Simulation summary

MACE-MPA-0 (machine-learned potential) gives In4NiCoSc6 [No. 139] a cell volume per atom of 20.2 Å^3/atom.
DFT-r2SCAN predicts that Co2YGe2 [No. 139] has a cell volume per atom of 15.5 Å^3/atom.